1. CaAu2P4 (space group I4/mmm): HSE cell volume per atom 20.9 Å³/atom